{"compound": "CuAu-ordered Ga0.5Al0.5As", "space_group": "P-4m2, no. 115", "system": "C(Al) center, atomically ordered alloy", "method": "DD-RSH-CAM", "nearest-neighbour C–As distance, charge state +1 [Å]": 2.09, "off-centre displacement of the C atom at charge +1 [Å]": 0.00, "nearest-neighbour C–As distance, charge state 0 [Å]": 2.14, "off-centre displacement of the C atom at charge 0 [Å]": 0.01, "nearest-neighbour C–As distance, charge state -1 [Å]": 1.99, "off-centre displacement of the C atom at charge -1 [Å]": 1.16}
{"compound": "As2Se3", "space_group": "C2/m, no. 12", "system": "C(i) center", "method": "DD-RSH-CAM", "nearest-neighbour C–As distance, charge state +4 [Å]": 1.94, "nearest-neighbour C–Se distance, charge state +2 [Å]": 1.95, "nearest-neighbour C–Se distance, charge state -2 [Å]": 1.90}
{"compound": "alpha-As2Te3", "space_group": "C2/m", "system": "interstitial C", "method": "HSE06 hybrid DFT", "nearest-neighbour C–As distance, charge state +4 [Å]": 1.95, "nearest-neighbour C–As distance, charge state +2 [Å]": 1.93, "nearest-neighbour C–As distance, charge state +1 [Å]": 1.89, "nearest-neighbour C–As distance, charge state 0 [Å]": 2.02}
{"compound": "ordered In0.75Al0.25As", "space_group": "P-43m, no. 215", "system": "C(i) center, atomically ordered alloy", "method": "HSE06 hybrid DFT", "nearest-neighbour C–As distance, charge state +2 [Å]": 1.89, "nearest-neighbour C–Al distance, charge state +1 [Å]": 1.89, "nearest-neighbour C–As distance, charge state 0 [Å]": 1.84}
{"compound": "zinc-blende GaAs", "space_group": "F-43m", "system": "C on Ga's site", "method": "r2SCAN meta-GGA", "nearest-neighbour C–As distance, charge state +1 [Å]": 2.12, "off-centre displacement of the C atom at charge +1 [Å]": 0.03, "nearest-neighbour C–As distance, charge state 0 [Å]": 2.13, "off-centre displacement of the C atom at charge 0 [Å]": 0.03, "nearest-neighbour C–As distance, charge state -1 [Å]": 2.13, "off-centre displacement of the C atom at charge -1 [Å]": 0.05}